Calculated properties

Q: What does HSEsol give for a (001)-oriented surface of V11Pt (Immm) (slab thickness = 12.4 Å)?
A: The work function φ is 4.92 eV.

Q: What does r²SCAN+rVV10 give for Cl on the S site (Cl_S) in CsCuS (Cmcm) (sublattice concentration 1/12)?
A: The substitution energy is 1.23 eV.

Q: What does SCAN+rVV10 give for Fe substituting for W (next to 4 V and 4 W) in NbVW2 (F-43m) (12.5% Fe)?
A: The D(E) averaged from about 0.4 eV below to about 0.4 eV above EF is 0.675 states/eV per atom.

Task: estimate the SevenNet-l3i5 (machine-learned potential) result for a neutral Rh vacancy (site 2 of 2) in WMoRh2 (Pmm2) (32-atom cell, from the pure elements).
Answer: E_f 2.37 eV

Q: What does DFT (LDA) give for a (110)-oriented surface of NbVFe2 (P4/mmm) (slab thickness = 3.9 Å) (remark: doubtful)?
A: The D(E) averaged from about 0.2 eV below to about 0.2 eV above EF is 1.328 states/eV per atom, the degree of spin polarisation around EF is -15.06 % and the max. atomic spin moment ms is 0.942 μB.

Task: estimate the DFT-r2SCAN result for Ge on the Al site (Ge_Al) in BaMgPdAl (R3m) (sublattice concentration 1/8).
Answer: a-axis lattice constant 4.508 Å, lattice parameter c 18.52 Å, mean dopant–neighbour distance over the 6 closest atoms 2.743 Å and lattice volume change on a per-atom basis -0.622 %

Q: What does DFT (LDA) give for ZrTiB4 (P6/mmm)?
A: The D(E) averaged from about 0.2 eV below to about 0.2 eV above EF is 0.127 states/eV per atom.

Q: What does HSEsol give for a (11-20)-oriented surface of Hg2Zn2SeTe3 (P3m1) (slab thickness = 8.7 Å) (remark: doubtful: it includes the strain energy of another functional's geometry)?
A: The γ_surf is 0.20 J/m2.

Task: estimate the PBEsol+DMFT result for FeCo2AlC (P2/m).
Answer: largest long-lived d-shell local moment in the paramagnetic state 0.623 μB and largest instantaneous d-shell magnetic moment 1.825 μB

Q: What does MACE-MPA-0 (machine-learned potential) give for MnCo2Zn (Fm-3m)?
A: The cell volume per atom is 11.9 Å³/atom.

Task: estimate the HSE06+D3 result for ScSeCl (Pmmn) (remark: doubtful).
Answer: mh* (harmonic average over directions) 0.547 m_e

Q: What does DFT-PBEsol give for the (110) surface of Hf2MoRu (P4/mmm) (6.8 Å film)?
A: The γ_surf is 2.57 J/m2.

Q: What does MS2 give for Y3MnAl3Ge2 (P-62m)?
A: The D(E) averaged from about 0.4 eV below to about 0.4 eV above EF is 0.426 states/eV per atom, the degree of spin polarisation around EF is -34.75 % and the max. atomic spin moment ms is 2.322 μB.

Task: estimate the DFT-r2SCAN result for Fe on the Ni site (Fe_Ni) in Sc4IrNi2Cu (R-3m) (doped with 12.5% iron).
Answer: a-axis lattice constant 4.500 Å, lattice parameter c 22.14 Å, mean dopant–neighbour distance over the 14 closest atoms 2.918 Å and lattice volume change on a per-atom basis -0.289 %

Q: What does rev-vdW-DF2 give for a (10-10)-oriented surface of Y3PtIn3Sn2 (P-62m) (slab thickness = 19.5 Å) (remark: doubtful: it includes the strain energy of another functional's geometry)?
A: The γ_surf is 0.76 J/m2.

Task: estimate the MACE-MPA-0+D3(BJ) (machine-learned potential) result for Mg2CdS2Se (Cmc21).
Answer: bulk modulus B0 53 GPa

Q: What does rVV10 give for Ni on the Ir site (Ni_Ir) in TiIrCoAl (P4mm) (sublattice concentration 1/8) (remark: doubtful: it includes the strain energy of another functional's geometry)?
A: The substitution energy is 0.67 eV.

Task: estimate the DFT-r2SCAN result for the (11-20) surface of HfTaNb (P3m1) (9.4 Å film).
Answer: γ_surf 2.16 J/m2

Task: estimate the TM result for MgCd2 (Fmmm).
Answer: D(E) averaged from about 0.4 eV below to about 0.4 eV above EF 0.357 states/eV per atom

Q: What does DFT-PBEsol give for the (100) surface of YZnRhGe2 (I-4m2) (8.0 Å film)?
A: The γ_surf is 1.47 J/m2.

Q: What does DFT-r2SCAN give for the neutral Mg vacancy (V_Mg) (site 1 of 4) in Mg7CuO8 (P4/mmm) (calculated in a cell of 32 atoms) (remark: doubtful: a missing or small moment may come from starting with too little spin, or none)?
A: The D(E) averaged from about 0.4 eV below to about 0.4 eV above EF is 0.036 states/eV per atom.

Q: What does DFT-r2SCAN give for the neutral Cu vacancy (V_Cu) in Zr2Pd2Cu2GaAl (P-4m2) (calculated in a cell of 32 atoms)?
A: The D(E) averaged from about 0.4 eV below to about 0.4 eV above EF is 0.436 states/eV per atom.

Q: What does DFT-r2SCAN give for Cs2CdNiF6 (Fm-3m) (remark: not the ground state)?
A: The computed largest spacing between adjacent energy levels near the Fermi level is 2.914 eV and the computed energy separation between the highest filled and lowest empty states is 2.914 eV.

Q: What does SOGGA give for neutral H in an interstitial position (H_i) in GaGeSb (R-3m) (calculated in a cell of 24 atoms)?
A: The D(E) averaged from about 0.4 eV below to about 0.4 eV above EF is 0.183 states/eV per atom.

Task: estimate the DFT-r2SCAN result for Pb on the Ag site (Pb_Ag) (11-fold site) in La2Ag3Cu2 (C2/m) (sublattice concentration 1/12).
Answer: a-axis lattice constant 10.36 Å, b 4.182 Å, lattice parameter c 7.086 Å, mean dopant–neighbour distance over the 11 closest atoms 3.182 Å and lattice volume change on a per-atom basis 2.248 %

Q: What does DFT (LDA) give for a (001)-oriented surface of NbNi2 (I4/mmm) (slab thickness = 3.9 Å)?
A: The work function φ is 5.24 eV.

Task: estimate the DFT-HSE06 result for a (110)-oriented surface of Fe2CoPd3 (P4/mmm) (slab thickness = 5.6 Å) (remark: doubtful: it includes the strain energy of another functional's geometry).
Answer: γ_surf 1.48 J/m2

Task: estimate the rVV10 result for the neutral Te vacancy (V_Te) (site 4 of 7) in Ge2Sb4STe7 (Cm) (42-atom supercell, elemental reference states).
Answer: E_f 1.54 eV

Q: What does DFT-PBEsol give for YPt2GaSi (P4/nmm)?
A: The cell volume per atom is 17.4 Å³/atom.

Q: What does r²SCAN+rVV10 give for P on the Sn site (P_Sn) in stannite Cu2CdSnS4 (I-42m) (sublattice concentration 1/4)?
A: The computed largest spacing between adjacent energy levels near the Fermi level is 0.229 eV and the computed energy separation between the highest filled and lowest empty states is 0.000 eV.
In the lab, undoped Cu2CdSnS4 (stannite, I-42m) shows a band gap of 1.29 eV (direct).

Task: estimate the r²SCAN+D3(BJ)-ATM result for Ge on the As site (Ge_As) (site 2 of 2) in In3N2As (P3m1) (sublattice concentration 1/6) (remark: doubtful: it includes the strain energy of another functional's geometry).
Answer: substitution energy 0.84 eV

Task: estimate the DFT-PBEsol result for CrPd4Au4 (I4/mmm) (remark: not the ground state).
Answer: bulk modulus B0 183 GPa